Within ωB97X-D3(BJ), gaseous IrCl3(OH) (name: trichloro(hydroxo)iridium) is found to have a largest Cl–Ir–O bond angle of 178 deg.